RuS6 in P21/c was studied in optB86b-vdW, where its ρ_calc equals 3.33 g/cm^3, its E_hull (compound itself excluded from the hull) equals 176 meV atom⁻¹ and its D(EF) equals 0.16 per eV per atom.